Calculated properties

Within r2SCAN, NaMgHf3Zr (P-3m1) is found to have a magnetization M of 0.00 μ_B/atom. The (101) surface of Ra2InSb2F (P42/mcm) was studied in r2SCAN, where its surface energy equals 0.48 J/m².